First-principles data

Q: What does DD-PBE0 on HSE06 geometries give for the C–Ca complex (CO–CaGa) in monoclinic Ga₂O₃ (charge 0, spin 1/2, on the O site with 3 Ga at a mean 1.91 Å and the Ga site with 6 O at a mean 2.00 Å, about C1 symmetry, nucleus: Ga with 6 O at 1.90 to 2.08 Å, 4.45 Å from the atom with the most spin)?
A: The e²qQ/h for ⁶⁹Ga is -11.6 MHz and the spin-up minus spin-down electron count in the atom's Voronoi cell is 0.002 electrons.

Q: What does PBEsol on HSE06 geometries give for the Mn–Sc complex (MnGa–ScGa) in GaN (charge -1, spin 5/2, about Cs symmetry, nucleus: Ga with 4 N at 1.91 to 1.97 Å, 3.17 Å from the atom with the most spin)?
A: The e²qQ/h for ⁶⁹Ga is -11.7 MHz and the spin-up minus spin-down electron count in the atom's Voronoi cell is 0.011 electrons.